At the PBEsol level, the (11-20) surface plane of ordered AlP₀.₅As₀.₅ [P3m1] (6.0 Å thin film) shows an ionization potential of 5.59 eV.

At the PBE level, the (11-20) surface plane of Mg₂N₂Sr [P-3m1] (3.6 Å thin film) shows an ionization potential of 3.13 eV.

According to PBE+D3(BJ), a sheet of Bi4AsTe4Cl [C2/m] (2 layers) has an ionization potential of 4.72 eV.

According to HSE06@PBE, the (11-20) surface plane of BaNa₂S₂ [P-3m1] (6.8 Å thin film) has an ionization potential of 4.91 eV.